Q: What does DFT-r2SCAN give for an O atom (neighbours In at 2.04 Å (which has 4 O), In at 2.07 Å (5 O), In at 2.15 Å (5 O); 2.58 Å from the defect) at an O vacancy holding one H (charge +1; as H on metal; the missing O was bonded to 3 In; nearest metals In at 2.0 Å, In at 2.3 Å, In at 2.4 Å, In at 3.1 Å and In at 3.6 Å) in amorphous In-Ga-Zn oxide (In:Ga:Zn = 10:1:1) (remark: not checked against measurements; a learned potential made the glass; without the cell's charged background, about 0.2 eV higher per unit of positive charge; with the core hole its sign may differ)?
A: The initial-state contribution to the O 1s binding energy shift from the average over O atoms in the defect-free film is 0.41 eV and the initial-state O 1s core-level shift (CLS) from the same atom's binding energy in the pristine structure is 0.31 eV.

Q: What does DFT-r2SCAN give for an O atom (bonded to 1 In, 1 Ga and 2 Zn; 3.08 Å from the defect) at an O vacancy holding two H (charge +2; as one H on metal and a hydroxyl; the missing O was bonded to 1 Ga and 2 Zn; nearest metals Ga at 1.8 Å, Zn at 2.5 Å, Zn at 2.8 Å, In at 3.1 Å and Ga at 3.7 Å) in underdense amorphous InGaZnO4 of density 4.75 g/cm³ (remark: not checked against measurements; a learned potential made the glass; without the cell's charged background, about 0.2 eV higher per unit of positive charge; with the core hole its sign may differ)?
A: The initial-state contribution to the O 1s binding energy shift from the average over O atoms in the defect-free film is 1.17 eV and the initial-state O 1s core-level shift (CLS) from the same atom's binding energy in the pristine structure is 0.42 eV.

Q: What does DFT-r2SCAN give for an O atom (bonded to 4 In; 3.11 Å from the defect) at an O vacancy holding one H (charge +1; as H on metal; the missing O was bonded to 4 In; nearest metals In at 2.1 Å, In at 2.2 Å, In at 2.3 Å, In at 3.0 Å and Ga at 3.3 Å) in In-Ga-O in the amorphous phase (In:Ga at. ratio 3:1) (remark: not checked against measurements; a learned potential made the glass; without the cell's charged background, about 0.2 eV higher per unit of positive charge; with the core hole its sign may differ)?
A: The initial-state contribution to the O 1s binding energy shift from the average over O atoms in the defect-free film is 0.59 eV and the initial-state O 1s core-level shift (CLS) from the same atom's binding energy in the pristine structure is 0.08 eV.

Task: estimate the DFT-r2SCAN result for an O atom (bonded to 1 In and 2 Ga; 2.27 Å from the defect) at interstitial H (charge +1; as a hydroxyl; nearest metals Ga at 2.5 Å, Ga at 2.5 Å, Ga at 2.7 Å, Ga at 2.8 Å and Ga at 3.1 Å) in In-Ga-O in the amorphous phase (In:Ga at. ratio 1:5) (remark: not checked against measurements; a learned potential made the glass; without the cell's charged background, about 0.2 eV higher per unit of positive charge; with the core hole its sign may differ).
Answer: initial-state contribution to the O 1s binding energy shift from the average over O atoms in the defect-free film 0.83 eV and initial-state O 1s core-level shift (CLS) from the same atom's binding energy in the pristine structure 0.26 eV

Task: estimate the DFT-r2SCAN result for an O atom (bonded to 1 In, 2 Ga and 1 Zn; 3.24 Å from the defect) at an O vacancy holding one H (charge +1; as H on metal; the missing O was bonded to 3 In; nearest metals In at 2.0 Å, In at 2.2 Å, In at 2.2 Å, Ga at 3.0 Å and Zn at 3.1 Å) in amorphous indium gallium zinc oxide with an atomic ratio of In:Ga:Zn = 4:2:3 (remark: not checked against measurements; a learned potential made the glass; without the cell's charged background, about 0.2 eV higher per unit of positive charge; with the core hole its sign may differ).
Answer: initial-state contribution to the O 1s binding energy shift from the average over O atoms in the defect-free film 0.79 eV and initial-state O 1s core-level shift (CLS) from the same atom's binding energy in the pristine structure 0.09 eV

Task: estimate the DFT-r2SCAN result for an O atom (bonded to 1 In, 1 Ga and 2 Zn; 3.41 Å from the defect) at an O vacancy holding one H (charge +1; as H on metal; the missing O was bonded to 3 In and 1 Ga; nearest metals In at 2.0 Å, In at 2.2 Å, In at 2.3 Å, Ga at 2.8 Å and Zn at 3.2 Å) in amorphous indium gallium zinc oxide with an atomic ratio of In:Ga:Zn = 3:1:2 (remark: not checked against measurements; a learned potential made the glass; without the cell's charged background, about 0.2 eV higher per unit of positive charge; with the core hole its sign may differ).
Answer: initial-state contribution to the O 1s binding energy shift from the average over O atoms in the defect-free film 0.62 eV and initial-state O 1s core-level shift (CLS) from the same atom's binding energy in the pristine structure 0.04 eV

Task: estimate the DFT-r2SCAN result for an O atom (bonded to 3 In and 1 Ga; 3.60 Å from the defect) at interstitial H (charge +1; as a hydroxyl; nearest metals In at 2.6 Å, In at 2.7 Å, In at 2.7 Å, In at 3.0 Å and Ga at 3.0 Å) in amorphous In-Ga oxide (In:Ga = 1:1) (remark: not checked against measurements; a learned potential made the glass; includes a lasting rearrangement of the glass; without the cell's charged background, about 0.2 eV higher per unit of positive charge; with the core hole its sign may differ).
Answer: initial-state contribution to the O 1s binding energy shift from the average over O atoms in the defect-free film -0.23 eV and initial-state O 1s core-level shift (CLS) from the same atom's binding energy in the pristine structure -0.04 eV

Q: What does DFT-r2SCAN give for an O atom (bonded to 1 In and 3 Zn; 2.65 Å from the defect) at an O vacancy holding one H (charge +1; as H on metal; the missing O was bonded to 2 In and 2 Zn; nearest metals Zn at 2.2 Å, In at 2.2 Å, Zn at 2.6 Å, Zn at 2.6 Å and In at 2.7 Å) in amorphous indium gallium zinc oxide with an atomic ratio of In:Ga:Zn = 5:1:6 (remark: not checked against measurements; a learned potential made the glass; without the cell's charged background, about 0.2 eV higher per unit of positive charge; with the core hole its sign may differ)?
A: The initial-state contribution to the O 1s binding energy shift from the average over O atoms in the defect-free film is 0.38 eV and the initial-state O 1s core-level shift (CLS) from the same atom's binding energy in the pristine structure is 0.25 eV.

Task: estimate the DFT-r2SCAN result for an O atom (bonded to 2 In and 2 Zn; 3.06 Å from the defect) at an O vacancy holding two H (charge +2; as one H on metal and a hydroxyl; the missing O was bonded to 3 In; nearest metals In at 2.1 Å, In at 2.2 Å, In at 2.9 Å, Zn at 3.5 Å and In at 3.6 Å) in In-Zn-O in the amorphous phase (In:Zn at. ratio 1:5) (remark: not checked against measurements; a learned potential made the glass; without the cell's charged background, about 0.2 eV higher per unit of positive charge; with the core hole its sign may differ).
Answer: initial-state contribution to the O 1s binding energy shift from the average over O atoms in the defect-free film 0.18 eV and initial-state O 1s core-level shift (CLS) from the same atom's binding energy in the pristine structure 0.15 eV

Task: estimate the DFT-r2SCAN result for an O atom (bonded to 1 In and 2 Ga; 3.50 Å from the defect) at an O vacancy holding one H (charge -1; as H on metal; the missing O was bonded to 2 In and 1 Ga; nearest metals Ga at 1.8 Å, In at 2.2 Å, In at 2.2 Å, Ga at 3.4 Å and In at 3.5 Å) in amorphous indium gallium zinc oxide with an atomic ratio of In:Ga:Zn = 2:3:1 (remark: not checked against measurements; a learned potential made the glass; it may ionize in a larger cell; metals trap two of the electrons, and in HSE06 such forms are almost never as stable as charge +1; includes a lasting rearrangement of the glass; without the cell's charged background, about 0.2 eV higher per unit of positive charge; with the core hole its sign may differ).
Answer: initial-state contribution to the O 1s binding energy shift from the average over O atoms in the defect-free film 0.26 eV and initial-state O 1s core-level shift (CLS) from the same atom's binding energy in the pristine structure 0.10 eV

Q: What does DFT-r2SCAN give for an O atom (bonded to 1 In and 2 Zn; 2.63 Å from the defect) at an O vacancy holding one H (charge -1; as H on metal; the missing O was bonded to 2 In and 1 Zn; nearest metals In at 1.6 Å, In at 1.8 Å, Zn at 2.3 Å, In at 3.2 Å and In at 3.3 Å) in In-Zn-O in the amorphous phase (In:Zn at. ratio 1:1) (remark: not checked against measurements; a learned potential made the glass; the structure isn't a minimum in HSE06; it may ionize in a larger cell; metals trap two of the electrons, and in HSE06 such forms are almost never as stable as charge +1; without the cell's charged background, about 0.2 eV higher per unit of positive charge; with the core hole its sign may differ)?
A: The initial-state contribution to the O 1s binding energy shift from the average over O atoms in the defect-free film is -0.57 eV and the initial-state O 1s core-level shift (CLS) from the same atom's binding energy in the pristine structure is -0.22 eV.

Q: What does DFT-r2SCAN give for an O atom (bonded to 3 In; 2.91 Å from the defect) at an O vacancy holding two H (charge +2; as one H on metal and a hydroxyl; the missing O was bonded to 3 In and 1 Ga; nearest metals Ga at 1.8 Å, In at 2.3 Å, In at 2.5 Å, In at 2.5 Å and Ga at 3.6 Å) in amorphous indium gallium zinc oxide with an atomic ratio of In:Ga:Zn = 2:1:2 (remark: not checked against measurements; a learned potential made the glass; without the cell's charged background, about 0.2 eV higher per unit of positive charge; with the core hole its sign may differ)?
A: The initial-state contribution to the O 1s binding energy shift from the average over O atoms in the defect-free film is 0.10 eV and the initial-state O 1s core-level shift (CLS) from the same atom's binding energy in the pristine structure is 0.25 eV.